Simulation summary

[r2SCAN] VNi2Si2 (Immm): volume = 12.3 Å³/atom
[r2SCAN] NaMn2ScO6 (P21/m): volume = 9.4 Å³/atom